Simulation summary

Within r2SCAN, MoV<sub>2</sub>N<sub>3</sub> (Immm, No. 71) (at the lattice parameters of Ti<sub>2</sub>MoN<sub>3</sub>) (remark: doubtful) is found to have a DOS within ~0.2 eV of E<sub>F</sub> of 0.697 states/eV per atom, a near-E<sub>F</sub> spin polarization of 44.61 % and a maximum local spin moment of 1.269 Bohr magnetons.
In the lab, unstrained PbSeO3 (P21/m) shows a band gap of 3.17 eV. Within HSE06@PBE, molybdomenite (lead(II) selenite) ((001) plane strained biaxially by -0.8%) is found to have a computed electronic band gap of 3.92 eV.
CdAg (Pm-3m) was studied in PBE, where its DOS within ~0.2 eV of E<sub>F</sub> equals 0.262 states/eV per atom.
Within rVV10, Mo<sub>2</sub>SSe<sub>3</sub> (P-3m1, No. 164) ((0001) plane strained biaxially by +1.5%) is found to have a direction-averaged hole mass m<sub>h</sub> (harmonic mean) of 0.853 m0, a strain energy per atom of 5.606 meV atom⁻¹ and an average in-plane normal stress (+ tensile, − compressive) of 2.980 GPa.